Computed values

crystal & system & method & remark & F 1s binding energy (referenced to the vacuum level of the adsorbate-free surface, calibrated to one measured line) [eV] \\
\hline
non-crystalline HfO$_2$ carrying 6.7 fluorine atoms per nm² of surface & surface F atom (bonded to Hf; accepting an H bond from O; 0.7 Å below the adsorbate-free surface's top heavy atom; one of 2 alike) beside intact adsorbed HCOOH, coverage 0.84 per nm² & r²SCAN ΔSCF on r²SCAN+rVV10 geometries & its lab check passed, but had no case like this; one small patch, and a learned potential made the glass; the surface is metastable, as it has a lower form; at best metastable, as a reacted form is lower; a bond of the surface opens & 690.41 \\